Simulation summary

Calculations on N(O)-Al(Sn) in rutile tin(IV) oxide (P4_2/mnm) (charge +4, C1 symmetry, atom: the defect's N, with 2 O as neighbours) with r²SCAN (remark: the defect has a further local mode, which wasn't calculated) yield a ∠(O–N–O) of 114 deg.